Compound	Symmetry	System	Functional	HSE06 rms displacement of Sr along one axis at 298 K [Å]
Ba$_4$SrFeOs$_2$O$_{12}$	P4	element: Sr	HSE06, harmonic	0.071